formula	space group	case	theory	remark	result
cristobalite-like BO4P	-	-	r2SCAN	without LO-TO splitting	highest zone-center phonon frequency 1128 cm⁻¹
Cr3FeO6	R3, rhombohedral	-1% biaxial strain in the (0001) plane	PBEsol	-	net magnetic moment 0.20 μB per atom